{"formula": "Ti2HfC3", "sg": "P-3m1, no. 164", "case": "neutral vacant Ti site (VTi), cell size N_atoms = 24", "xc": "DFT (PBE)", "N(E) within ~0.4 eV of EF [states/eV per atom]": 0.294}
{"formula": "PtIrSi2", "sg": "P2_1/m, no. 11", "case": "Ga-on-Si substitution (GaSi) (6-fold site), 12.5% Ga-doped", "xc": "DFT (PBE)", "N(E) within ~0.4 eV of EF [states/eV per atom]": 0.189}